Calculated properties

MgCdZn2Te4 in Amm2; DFT (LDA); CBM effective mass: 0.09 m_0
SnSi3Ge2N8 in Pm; r2SCAN+D3(BJ)-ATM; average high-frequency dielectric constant: 4.545; long-wavelength index of refraction (isotropic average): 2.132
Sc2In2AlN5 in R3m, at 8 GPa; r2SCAN+D3(BJ)-ATM; calculated minimum direct band gap: 2.901 eV
ordered ZnSe0.5Te0.5 in P4/mmm; DFT (PBEsol); N(E) within ~0.2 eV of EF: 0.402 states/eV per atom; ⟨vF⟩: 5.549 10⁵ m/s; shear modulus (VRH average): 34.49 GPa; Hill Young's modulus EH: 89.26 GPa; elastic constant C11: 121.1 GPa; elastic constant C12: 56.84 GPa
MgCd2S3 in P-3m1, +4.5% biaxial strain in (0001), no Poisson relaxation; DFT (r2SCAN); lowest q = 0 optical phonon frequency ν_opt (minus sign if imaginary): 43.92 1/cm; average high-frequency dielectric constant: 6.777; long-wavelength index of refraction (isotropic average): 2.603
Ge3PbC4 in Pm; DFT (r2SCAN) (remark: doubtful: the cell is unstable against strain in DFT); shear modulus (VRH average): 27.50 GPa; Hill Young's modulus EH: 72.84 GPa; Poisson's ratio (Hill): 0.324; longitudinal acoustic velocity (polycrystalline average): 4.053 km s⁻¹; polycrystalline transverse sound velocity: 2.067 km s⁻¹; Debye temperature from elastic wave velocities: 278.0 K
Sn7Pb in P-43m; hybrid DFT (HSE06); longitudinal acoustic velocity (polycrystalline average): 3.485 km s⁻¹; polycrystalline transverse sound velocity: 1.996 km s⁻¹; Debye temperature from elastic wave velocities: 200.0 K
CaIn2O4 in P21/m; DFT (PBEsol); static relative permittivity: 14.4